Computed values

CoSc7I12 (R-3); r²SCAN+rVV10; Bader partial charge averaged over Co sites -2.85 e; Bader partial charge averaged over Sc sites 1.58 e; Bader partial charge averaged over I sites -0.68 e
KCuZrSe3 (#63); r²SCAN; Bader partial charge averaged over K sites 0.83 e; Bader partial charge averaged over Cu sites 0.33 e; Bader partial charge averaged over Zr sites 2.04 e; Bader partial charge averaged over Se sites -1.07 e
Zr2Au6In (#12); r²SCAN; Bader partial charge averaged over Zr sites 1.83 e; Bader partial charge averaged over Au sites -0.74 e; Bader partial charge averaged over In sites 0.80 e
Ti6SnBi (#38); r²SCAN; Bader partial charge averaged over Ti sites 0.55 e; Bader partial charge averaged over Sn sites -1.70 e; Bader partial charge averaged over Bi sites -1.59 e
Sr3Pd4Ga4 (#217); r²SCAN; Bader partial charge averaged over Sr sites 1.37 e; Bader partial charge averaged over Pd sites -0.94 e; Bader partial charge averaged over Ga sites -0.09 e
Y2NiPt3Ge4 (#115); r²SCAN; Bader partial charge averaged over Y sites 1.82 e; Bader partial charge averaged over Ni sites -0.21 e; Bader partial charge averaged over Pt sites -1.37 e; Bader partial charge averaged over Ge sites 0.17 e
Ba2AuHfTe5 (Cmc21); r²SCAN+rVV10; Bader partial charge averaged over Ba sites 1.39 e; Bader partial charge averaged over Au sites -0.39 e; Bader partial charge averaged over Hf sites 1.87 e; Bader partial charge averaged over Te sites -0.85 e
Sr2Mg4Ga3Al (#115); r²SCAN; Bader partial charge averaged over Sr sites 1.33 e; Bader partial charge averaged over Mg sites 1.33 e; Bader partial charge averaged over Ga sites -2.23 e; Bader partial charge averaged over Al sites -1.27 e